Simulation summary

Cu2TaS4 (space group P-42m) was studied in r2SCAN+rVV10, where its Fermi-level density of states g(EF) in the presence of SOC equals 0.44 per eV per atom and its cohesive energy with SOC equals 4.68 eV/atom.

Within r2SCAN+rVV10, sodium lead bismuth bromide (Na₂PbBiBr₈) (space group #10) is found to have a Fermi-level density of states g(EF) in the presence of SOC of 0.29 per eV per atom.

Within DFT-r2SCAN, the U-Np-Os compound U₃NpOs₂ (space group #8) is found to have a Fermi-level density of states g(EF) in the presence of SOC of 1.35 per eV per atom.

Within DFT-r2SCAN, BiHfSnO6 (space group P42nm) is found to have a Fermi-level density of states g(EF) in the presence of SOC of 0.20 per eV per atom.